Computed values

Formula  Space group  System  Functional  Remark  Result
monoclinic HfO2  -  Ca–Y defect pair (Ca_Hf–Y_Hf)  HSE06 hybrid DFT  the host may rearrange around Ca_Hf–Y_Hf(-1)  metastable trap level E_t − E_v (2-/-) 2.08 eV; metastable trap depth E_c − E_t (2-/-) 3.60 eV
rutile GeO2  -  O vacancy (V_O)  HSE06 hybrid DFT  shallow levels aren't counted  most positive stable charge state 2 e; minimum stable charge 0 e
ZrNiBi  Cmcm  -  r2SCAN+rVV10  -  enthalpy of formation -0.4 eV atom⁻¹
HfZrO4  Pc  La on Hf's site next to La on Zr's site, an ordered alloy  r2SCAN meta-GGA  the host may rearrange around La_Hf–La_Zr(+2); the host may rearrange around La_Hf–La_Zr(+1)  trap level E_t − E_v (+/2+) -0.04 eV
orthorhombic YSi3N5  P2_12_12_1  N-site C (C_N), Wyckoff 4a (0.23, 0.15, 0.98), at the chemical potential limit that most favors the defect  r2SCAN with HSE06 band edges  -  formation energy in the +1 charge state with the Fermi level at the valence band maximum 1.69 eV; formation energy in the 0 charge state with the Fermi level at the valence band maximum 2.41 eV; formation energy in the -1 charge state with the Fermi level at the valence band maximum 4.16 eV
monoclinic CdAg4Si2S7  Cc  S vacancy (V_S), Wyckoff 4a (0.43, 0.28, 0.94), at the chemical potential limit that most favors the defect  r2SCAN with HSE06 band edges  further charges may be stable  formation energy in the +2 charge state with the Fermi level at the valence band maximum 0.11 eV; formation energy in the 0 charge state with the Fermi level at the valence band maximum 1.77 eV; formation energy in the -1 charge state with the Fermi level at the valence band maximum 3.66 eV; formation energy in the -2 charge state with the Fermi level at the valence band maximum 5.96 eV
NiW0.125Mo0.875O4  P2/c  random solid solution  r2SCAN+U  -  enthalpy of formation -1.8 eV atom⁻¹
MgZrPt2  Fm-3m  (100) surface, ending in half a plane of Pt over MgZr  r2SCAN meta-GGA  -  surface relaxation Δz of the outer Pt atoms (relative to the slab center, outward positive) -0.22 angstrom